Computed values

amorphous In2O3, In atom (bonded to 5 O; 3.65 Å from the defect) at an O vacancy holding two H (charge 0; as two H on metals; the missing O was bonded to 4 In; nearest metals In at 2.1 Å, In at 2.4 Å, In at 2.7 Å, In at 2.8 Å and In at 3.5 Å) / HSE06 on r2SCAN geometries (remark: such values missed their lab check, which had only other elements; a learned potential made the glass; includes a lasting rearrangement of the glass) / ¹¹⁵In C_Q 233 MHz
amorphous InGaZnO4 of low density (4.75 g/cm³), In atom (bonded to 5 O; 3.12 Å from the defect) at interstitial H (charge +1; as a hydroxyl; nearest metals Zn at 2.3 Å, Zn at 2.4 Å, In at 2.6 Å, Zn at 2.7 Å and Ga at 2.9 Å) / LAK on r2SCAN geometries (remark: such values missed their lab check, which had only other elements; a learned potential made the glass) / ¹¹⁵In C_Q 332 MHz
non-crystalline In–Ga–Zn oxide with [In]:[Ga]:[Zn] = 2:1:1, In atom (bonded to 5 O; to 6 O without the defect; 2.46 Å from the defect) at an O vacancy holding one H (charge -1; as H on metal; the missing O was bonded to 2 In and 2 Zn; nearest metals Zn at 1.5 Å, Zn at 2.1 Å, In at 2.5 Å, In at 2.5 Å and In at 2.9 Å) / HSE06 on r2SCAN geometries (remark: such values missed their lab check, which had only other elements; a learned potential made the glass; it may ionize in a larger cell; metals trap two of the electrons, and in HSE06 such forms are almost never as stable as charge +1; includes a lasting rearrangement of the glass) / ¹¹⁵In C_Q 246 MHz
non-crystalline In–Ga–Zn oxide with [In]:[Ga]:[Zn] = 2:1:2, In atom (bonded to 5 O at 2.05 to 2.29 Å), melt-quench model no. 1, without defects / r2SCAN meta-GGA (remark: such values missed their lab check, which had only other elements; a learned potential made the glass) / ¹¹⁵In C_Q -164 MHz / quadrupolar asymmetry 0.59